Computed values

adsorbate-free Cu(100), reaction WCl5 → WCl4* + Cl* (dissociative adsorption), surface cell area 1.01 nm² / r²SCAN+rVV10 / Bader charge of the reacting Cu atom at the transition state: 0.12 e / Bader charge of the reacting W atom at the transition state: 1.54 e / Bader charge of the reacting Cl atom at the transition state: -0.56 e